Calculated properties

ZB InP, silicon–oxygen complex (Si_In–O_P), charge +1, spin 1/2, about Cs symmetry, nucleus: In with 4 P at 2.55 to 2.58 Å, 4.17 Å from the atom with the most spin, mean of 2 alike; DD-PBE0 on HSE06 geometries (remark: this charge is never the stable one); Voronoi atomic spin population ρ 0.008 electrons
Zn2SnO4 (P4122), with 6.25% of Zn replaced by Ce (1.5 × 10^21 cm^-3), periodic array of neutral dopants, site beside 4 O, at the undoped r2SCAN lattice, site symmetry 2, no spin-orbit coupling; DFT (r2SCAN) (remark: not checked against measurements); mean energy of the minority-spin Ce f level in the conduction band (above the valence band edge) 5.02 eV; bottom of the minority-spin Ce f level in the conduction band (above the valence band edge) 4.77 eV; top of the minority-spin Ce f level in the conduction band (above the valence band edge) 5.25 eV; filling of the minority-spin Ce f level in the conduction band 0.0 %; share on Ce of the minority-spin Ce f level in the conduction band 85 %
orthorhombic RhSi in Pnma, no. 62, manganese diffusion via vacancies, on Rh's site, paired with a vacancy of Rh, axes b < a < c; optB86b-vdW on r2SCAN geometries (remark: not checked against measurements; an upper bound; activation energies built on it missed their lab check); energy barrier for migration parallel to [010] 2.68 eV; upper-bound migration barrier for diffusion in the (001) plane 2.87 eV; Em (3D), upper bound 3.37 eV; peak energy of the highest impurity–vacancy exchange step, measured from the most strongly bound impurity–vacancy pair 2.20 eV
Cl on an Al site at the Al-terminated θ-CuAl2(001)/N-terminated WC-type TaN(0001) coincidence interface, most stable site, one solute atom per 1.08 nm², matched at 3:15 surface cells, rotated by 15°, TaN strained by 0.1% and -3.7%; DFT (r2SCAN) (remark: an idealized interface, with no sites tried inside the TaN); r_min(Cl–Al) measured from the solute 2.31 Å; r_min(Cl–N) measured from the solute 2.92 Å; Voronoi volume of the Cl solute 18.8 Å3
cubic CoSi2 in Fm-3m, no. 225, fluorine displaced off-center from the silicon lattice site; DFT (r2SCAN) (remark: not checked against measurements); formation energy above that of the most favorable F site, at the Co-rich extreme where the formation energy of a native defect falls to zero 0.97 eV
near-interface Ga dangling bond with three As back-bonds at HfO2/GaAs(110), 1.0 Å into the GaAs from interface 2, the lower (110) face of GaAs against HfO2, total charge 0, reaction: Ga• + NH3 → Ga-NH2 + H; DFT (r2SCAN) (remark: one path at one site in one model; the released atom ends up bonded, not free; not checked against measurements); Ea,rev 0.95 eV
amorphous Si3N4 with 4.3 NH2 and 4.3 NH per nm², C atom (in a molecule with no bond to the surface; bonded to 3 H and C) of intact adsorbed acetic acid, coverage 0.86 per nm²; PBEsol ΔSCF on r2SCAN+rVV10 geometries (remark: its lab check passed, but had no case like this; one small patch, and a learned potential made the glass; the surface is metastable, as it has a lower form); C 1s binding energy (referenced to the vacuum level of the adsorbate-free surface, calibrated to one measured line) 289.37 eV
clean β-Ga2O3(010), reaction Ga* + 3 HCl(g) + THF(g) → Ga vacancy holding 3 H + GaCl3(THF)(g) at a top Ga atom (originally bonded to 3 O), 1.37 nm² cell; rev-vdW-DF2//r2SCAN+rVV10 (remark: not checked against measurements; the surface is metastable, as it has a lower form); ΔE_overall per atom removed -4.81 eV
bare Si(111), with adatoms and rest atoms (2×2), one impact of a neutral 50 eV Ar atom, incident along the normal, on a line that passes 1.28 Å from Si 1.3 Å below the top and 1.35 Å from Si 1.8 Å below the top, slab at 0 K, depths below the host's highest atom, negative above it; r2SCAN molecular dynamics (remark: one trajectory, not a mean); distance from the projectile to the nearest atom at 23 fs 1.66 Å; distance from the projectile to the nearest atom at 28.8 fs 1.73 Å; distance from the projectile to the nearest atom at 58.7 fs 1.77 Å; distance from the projectile to the nearest atom at 202 fs 3.10 Å; distance from the projectile to the nearest atom at 328 fs 2.85 Å; distance from the projectile to the nearest atom at 496 fs 3.07 Å
Si30C10O55H30 model of organosilicate glass (SiCOH) with a methyl-to-silicon ratio of 1:3, reaction Si-O + CH3OH → Si-OCH3 + H-O of one molecule with one Si-O bond, at one 1.62 Å bond picked for a low transition state, with the attacked Si bonded to 4 O, and the leaving O to 2 Si at an angle of 122° to the bond, at the transition state; r2SCAN+rVV10 (remark: the glass is a bond-switching model; a higher saddle may lie on the way); QTAIM charge of the attacked Si center 3.26 e; Bader charge on the leaving O atom -1.55 e; QTAIM charge of the molecule's O atom -1.36 e; Bader charge on the transferred H atom 0.66 e
elementary step HCOOH* → COOH* + H* on F-covered Rh(111) with 9.9 preadsorbed F atoms per nm², 1.01 nm² cell; rev-vdW-DF2 (remark: the barrier may be too high, as the path starts above the reactants' lowest state); r(C···H) of the scissile bond in the transition structure 1.32 Å; imaginary frequency of the transition state (magnitude, rigid slab) 107 1/cm; transition-state net Bader charge of the adsorbate 0.17 e; ZPVE correction to the forward barrier height -0.12 eV
the reaction SiH4* + Cl* → SiH3* + HCl* on Si-terminated HfSi(210) (axes b < c < a); r2SCAN+rVV10//rev-vdW-DF2 (remark: the same calculation in rev-vdW-DF2 missed its lab check; the path's real top is probably higher; only an estimate, as no saddle converged; a reactant or product has no intact minimum); activation energy Ea (reference: reactants adsorbed separately) 2.10 eV
Co interstitial in a-Zr2Al2O7, charge +1, Fermi level at mid-gap, mean over cells' lowest sites; r2SCAN+rVV10 on r2SCAN geometries (remark: not checked against measurements; a learned potential made the glass); solution energy relative to bulk Co 0.92 eV; solution energy relative to a free Co atom -3.97 eV
decomposition CH2OH* → CH2* + OH* on CuAl(001) in its η2 phase (Al/Cu-terminated, axes b < c < a); harmonic transition-state theory on rev-vdW-DF2 (remark: this method missed its lab check on barriers); log10(k1/s⁻¹), forward step, T = 200 °C 7.5; log10(k1/s⁻¹), forward step, T = 300 °C 8.7; log10(k1/s⁻¹), forward step, T = 400 °C 9.5; log10 of the reverse rate coefficient in s⁻¹ per surface site at 300 °C, for unit coverages of the reacting species -2.0
fluorinated α-Al2O3(0001), θ(F) = 15.3 nm⁻², ligand transfer F* + SiCl4 → Cl* + SiFCl3, which hands Cl to a top Al atom (originally bonded to 3 O and 3 F; already with 2 Cl in place of as many F), 1.37 nm² cell; transition-state theory on rev-vdW-DF2//r2SCAN+rVV10 (remark: r2SCAN+rVV10 missed its lab check on barriers; a higher saddle may lie on the way; a lower path may exist; a surface atom is also pulled from its site); log10 r (r in s⁻¹ per free site) from the gas phase at 1 Torr, 150 °C -22.7; log10 r (r in s⁻¹ per free site) from the gas phase at 1 Torr, 250 °C -17.8; log10 r (r in s⁻¹ per free site) from the gas phase at 1 Torr, 350 °C -14.4; log10 k_ads→TS (s⁻¹) at 150 °C, adsorbed state as reactant -14.8; log10 k_ads→TS (s⁻¹) at 250 °C, adsorbed state as reactant -9.4; log10 k_ads→TS (s⁻¹) at 350 °C, adsorbed state as reactant -5.7
wurtzite GaN, cadmium–calcium complex (Cd_Ga–Ca_Ga), charge -1, spin 1/2, about Cs symmetry, nucleus: N with 3 Ga at 1.90 to 1.91 Å and 1 Cd at 2.16 Å, 3.34 Å from the atom with the most spin, mean of 2 alike; PBEsol on HSE06 geometries; ¹⁴N isotropic hyperfine coupling constant 1.97 MHz; axial part b of the ¹⁴N hyperfine interaction (A∥ = a_iso + 2b) 3.06 MHz; ¹⁴N NQCC -0.62 MHz; Voronoi atomic spin population ρ 0.060 electrons
reaction Ni(EtCp)* → Ni* + (EtCp)* on Ni/Si-terminated NiSi(010) (axes b < a < c); rev-vdW-DF2 (remark: this method puts whole depositions too far uphill); reaction energy with each species adsorbed separately -0.26 eV
4H-SiC, hydrogen–germanium complex (H_i–Ge_Si), on the quasi-cubic site of Si, net spin 0 μB at charge +1 and 1 μB at charge 0, in a metastable form at charge +1; HISS (remark: one charge is never the lowest (negative U); such values missed their lab check); Franck–Condon energy EFC in final charge state +1, from the ground-state geometry of initial charge state 0 2.99 eV
reaction TiCpCl3* → Ti(cyclo[CCHCHCHCH])Cl3* + H* on Al-terminated γ-TiAl(110) precovered with 6.6 H per nm², 1.37 nm² cell; r2SCAN+rVV10//rev-vdW-DF2 (remark: the same calculation in rev-vdW-DF2 missed its lab check on clean surfaces' barriers; the layer has a lower arrangement that the search missed; the energy of spin polarization is rev-vdW-DF2's; counts from the reactant's rearranged layer; the top may be too high, as its layer is in a higher form than the reactant's; the slab's lower magnetic state isn't used); transition-state energy relative to the gas-phase reactant -0.51 eV
reaction Cu(Me-amd)* → Cu* + Me-amd* on Al-terminated θ-CuAl2(001) precovered with 15.7 Al per nm², 1.46 nm² cell, Me-amd: N,N'-dimethylacetamidinate; harmonic transition-state theory on rev-vdW-DF2 (remark: this method missed its lab check on clean surfaces' barriers; the surface itself rearranges; an adsorbed state may be short-lived; may be too fast, as any rise to the separated fragments isn't counted); log10(k1/s⁻¹), forward step, T = 200 °C 8.1; log10(k1/s⁻¹), forward step, T = 300 °C 8.9; log10(k1/s⁻¹), forward step, T = 400 °C 9.4
hydroxylated α-cristobalite SiO2(101) (single silanols, 4.9 OH/nm²), band of the bend of OH bonded to Si (mixed with the Si-O stretch of OH bonded to Si; one mode per cell) at the reacting site after the step O-H* + Ir(MeCp)(chd) → O-Ir(chd)* + MeCpH (chd = 1,3-cyclohexadiene), 1.6 nm² cell; rev-vdW-DF2 (remark: not checked against measurements; the product may have lower forms); IR band intensity per simulation cell (electric field along the surface normal) 2.3 km/mol
wurtzite ZnO in P6_3mc, no. 186, indium–copper complex (In_Zn–Cu_Zn), charge +1, spin 1/2, about C1 symmetry, nucleus: O with 1 Cu at 1.91 Å and 3 Zn at 1.95 to 2.01 Å, 1.91 Å from the atom with the most spin; r2SCAN on HSE06 geometries; Voronoi atomic spin population ρ 0.082 electrons
zincblende CdS, bismuth atom occupying a sulfur lattice site (Bi_S); DD-RSH-CAM (remark: this method missed its lab check on levels); zero-phonon line for hole capture in charge state -1 1.89 eV; Franck–Condon relaxation energy on hole trapping by the -1 charge state 0.39 eV; average phonon energy for hole capture in charge state -1 22 meV; S (Huang–Rhys, lower bound) for h⁺ capture at q = -1 17.7; classical energy barrier for hole capture by multiphonon emission at charge -1 1.46 eV; emission peak energy for radiative hole capture in charge state -1 1.51 eV
gaseous NbO(NH2)3, name: triamidooxoniobium; binary-encounter-Bethe (BEB) theory on G0W0 levels//ωB97X-D3(BJ) (remark: not checked against measurements; a structure keeps a stray imaginary mode); total EI cross section (10 eV) 0.135 Å²; total EI cross section (12 eV) 0.843 Å²; total EI cross section (15 eV) 2.66 Å²; total EI cross section (20 eV) 5.93 Å²; total EI cross section (30 eV) 10.4 Å²; total EI cross section (50 eV) 14.2 Å²